Calculated properties

| compound | system | theory | remark | result |
|---|---|---|---|---|
| O diffusion along the coherent interface of Rh(111) with Ru(0001) | matched at 1:1 surface cells, rotated by 0°, Ru strained by -0.6% and -0.6% | r²SCAN | this method missed its lab check; an idealized interface | diffusion barrier of interstitial O along [-101] 1.54 eV; diffusion barrier of interstitial O along [1-21] 1.54 eV |
| O diffusion along the Σ3(112)[1-10] symmetric tilt GB in fcc Al | - | PBEsol | the same calculation in r2SCAN missed its lab check | diffusion barrier of interstitial O along [1-10] 0.39 eV; diffusion barrier of interstitial O along [11-1] 0.93 eV |